Simulation summary

[PET-OMat-S (machine-learned potential)] InGa3Sb2As2 (Amm2): bulk modulus B_0 = 48 GPa
[PBE] Sn3SiO8 (Cmmm), external pressure of 10 GPa: lattice parameter a = 6.476 angstrom, unit cell dimension b = 6.487 angstrom, c = 6.160 angstrom, crystal density = 6.574 g/cm^3, nearest-neighbor distance averaged over all atoms = 1.900 angstrom, shortest Sn–X distance (X in the first shell) = 1.993 angstrom
[EAM (force field)] PtNi4Cu5 (P4/mmm) (remark: doubtful: it relaxed to a cell whose proportions differ from the given one's by over 8%): elastic stiffness coefficient c11 = 94.71 GPa, elastic stiffness coefficient c12 = 146.8 GPa, elastic stiffness coefficient c13 = 103.6 GPa, elastic stiffness coefficient c33 = 176.3 GPa, elastic stiffness coefficient c44 = 72.25 GPa
[PBE] ScIn3N4 (Cm), (001) in-plane biaxial strain of +1.6% (remark: doubtful): hole effective mass (harmonic mean over directions) = 0.350 m_e